According to r2SCAN with HSE06 band edges, β-Ga$_2$O$_3$ (001) covered by ScGa$_3$ (remark: this method failed its lab check) has an electron barrier of 0.00 eV and a hole barrier of 4.19 eV. At the r2SCAN+rVV10 level, P6/mmm YCu5(10-10) on Pm-3m SrTiO3(100) (remark: this method failed a lab check: work of separation) shows a work of separation of 2.36 J/m². According to r2SCAN+rVV10, Sc$_2$Si$_2$O$_7$ (010) [C2/m] covered by RbHoSe$_2$ (0001) [R$\bar{3}$m] has a work of separation of 0.65 J/m², a shortest distance across of 2.77 Å and an interface dipole of -1.95 eV. At the dielectric-dependent PBE0 level, the GaN–a-Ta$_{0.9}$Sr$_{0.1}$O$_{2.35}$ interface (remark: a learned potential made the glass) shows a theoretical insulator gap of 5.733 eV.